First-principles data

* Ag2CuSn (space group Pmm2), at 15 GPa: DFT-PBE largest Ag–ligand distance in the first coordination shell 2.906 angstrom, relative volume variation -11.70 %
* K4Ag2AsBi (space group Amm2), -1.5% biaxial strain in the (001) plane: DFT-PBEsol largest Ag–ligand distance in the first coordination shell 3.110 angstrom, strain perpendicular to the (001) plane 1.157 %
* Sn₄CuAg₁₁ (space group Fmm2, #42), -1.5% biaxial strain in the (010) plane: DFT-r2SCAN largest Ag–ligand distance in the first coordination shell 3.085 angstrom, strain perpendicular to the (010) plane 1.840 %
* SnCdAgIr (space group P2₁, #4), -0.8% biaxial strain in the (100) plane: DFT-PBE largest Ag–ligand distance in the first coordination shell 3.374 angstrom, strain perpendicular to the (100) plane 0.628 %